{"formula": "ZnPt3BaSi4", "sg": "Cmcm", "xc": "r²SCAN+rVV10", "net magnetic moment μ [Bohr magnetons per atom]": 0.00}
{"formula": "ZnWZr", "sg": "Imma", "xc": "GGA-PBE", "net magnetic moment μ [Bohr magnetons per atom]": 0.00}
{"formula": "Th3Si2", "sg": "P4/mbm", "xc": "linear response in PBEsol", "dimensionless e-ph coupling constant": 0.44}
{"formula": "Mn2O3", "sg": "R-3", "xc": "r²SCAN", "mass per unit volume [g cm⁻³]": 5.23, "decomposition energy (negative if stable) [meV atom⁻¹]": 6, "energy of cohesion [eV per atom]": 5.06, "measured": "Mn2O3 (cubic, Ia-3): density 5 g/cm³ (298 K); Mn2O3 (phase not stated): cohesive energy 2267.9 kJ/mol (298 K)"}